Computed values

CCSD(T)//ωB97X-D3(BJ) gives the gas-phase ion-pair formation e⁻ + La(NH2)(NMe2)2 → La(NH2)(NMe2)⁺ + NMe2⁻ + e⁻ (remark: not checked against measurements) a thermodynamic energy threshold E_thr at 0 K of 7.70 eV.
r2SCAN+rVV10 predicts that the etch step ClF3(g) → ClF (on 1 As) + 2 F (each on 1 Ga) (ClF3 breaking its Cl-F bond) on uncovered GaAs (110) crystal face (computational cell spanning 1.35 nm² in the surface plane) (remark: not checked against measurements; no saddle was found) has an activation energy relative to the start of the reaction path of 0.00 eV.